First-principles data

HSEsol gives Mg₃₁SnTe₂₄S₈ in #35 a magnetic moment of 0.0 μB/atom.

a search for surface states (r2SCAN) predicts that GaSiHS in #62 (face: (1 0 0)) has a theoretical part of the gap that surface states fill of 0.00 eV, a theoretical reach of filled surface states into the gap of 0.00 eV and a theoretical reach of empty surface states into the gap of 0.00 eV.

HSE06+D3 predicts that SrCa₂Sn₃Te₆ in #164 has a magnetic moment of 0.0 μB/atom.

DFT-r2SCAN predicts that YScC in #216 has a bulk modulus of 71 GPa.

DFT-r2SCAN predicts that Y4MgW2O12 in C2/m has a volume of 13 Å³/atom.

r2SCAN+rVV10 predicts that CsCrTe in P4/nmm has a largest atomic moment of 4.03 μB, a magnetisation of 0.00 T and a lead of parallel spins over the best other order of -245 meV per magnetic atom.

DFT-HSE06 gives LiSrMgGaSe₄ in #82 a theoretical band gap of 3.4 eV.

DFT-r2SCAN predicts that LaPtThN3 in Imm2 has a magnetic moment of 0.0 μB/atom.

DFT-r2SCAN predicts that TiPt₅Si in #123 has a formation energy of -0.9 eV/atom.

DFT-r2SCAN predicts that the (101̄4) facet of MgMnO₃ in #161 (remark: may be polar) has a surface energy of 1.8 J/m2.

DFT-r2SCAN gives the (112̄0) facet of TaCo₃ in #194 a surface energy of 2.7 J/m2.

r2SCAN+U predicts that the (010) surface of KNiH9C2O10 in P-1 has an ionization potential of 5.3 eV.

r2SCAN+rVV10 gives Ge₃Ir₂Te₃ in #148 a volume of 23 Å³/atom.

DFT-r2SCAN gives Bi₂O₂(SO₃) in #1 a shear modulus of 32 GPa and a Young's modulus of 79 GPa.

DFT-r2SCAN predicts that the (010) surface of Sr3La4Ge13 in Cmcm has a surface energy of 0.4 J/m2.

DFT-r2SCAN gives SrCa(CO₃)₂ in #148 a density of 3.10 g/cm³, an energy above competing phases of 22 meV/atom and a cohesive energy of 6.02 eV/atom.